BiSb3Se2Te4 [R3m] | MACE-MPA-0+D3(BJ) (machine-learned potential) | volume per atom 30 A^3/atom